At the rev-vdW-DF2 level, (C5H5)Al(CH3CH(CH2)CH3)(a) → Al(CH3CH(CH2)CH3)(a) + C5H5(a) over Al/Rh-terminated RhAl(110) (remark: this method puts whole depositions too far uphill) shows a reaction energy with each species adsorbed separately of -0.03 eV.